{"formula": "SrPb2Te3", "sg": "P-3m1", "xc": "HSE06", "computed band gap Eg [eV]": 1.7}
{"formula": "NbW5Mo2", "sg": "P4/mmm", "xc": "r²SCAN", "E_f [eV atom⁻¹]": 0.0}
{"formula": "Ag₂NiAu", "sg": "P4/mmm, no. 123", "case": "at 3 GPa", "xc": "r²SCAN", "lattice parameter a [Å]": 2.812, "c lattice constant [Å]": 7.703, "density [g/cm3]": 12.85, "average nearest-neighbor distance [Å]": 2.681, "d_min(Ag–first shell) [Å]": 2.638, "maximum distance from Ag to its first-shell neighbors [Å]": 2.905}
{"formula": "Y2BiN2", "sg": "I4/mmm", "xc": "PBEsol", "remark": "without LO-TO splitting", "top zone-centre optical mode [cm⁻¹]": 551}
{"formula": "CaY₃Al₈", "sg": "R3m, no. 160", "case": "-3% biaxial strain in the (0001) plane", "xc": "MACE-MPA-0 (machine-learned potential)", "elastic strain energy [meV per atom]": 18.99, "avg. in-plane stress (+ = tension) [GPa]": -5.265}
{"formula": "InGa₂", "sg": "I4/mmm, no. 139", "xc": "r²SCAN", "elastic stiffness c11 [GPa]": 50.02, "elastic stiffness c12 [GPa]": 56.26, "elastic stiffness c13 [GPa]": 50.56, "elastic stiffness c33 [GPa]": 46.31, "elastic stiffness c44 [GPa]": 2.86}
{"formula": "Ta₂CoB₂", "sg": "Immm, no. 71", "case": "on the lattice of Mo2CoB2", "xc": "PBEsol", "DOS within ~0.2 eV of EF [states/eV per atom]": 0.518}
{"formula": "CsPbBr3", "sg": "P4/mbm", "case": "-2% uniaxial strain along [001]", "xc": "B3LYP", "computed direct band gap [eV]": 3.183}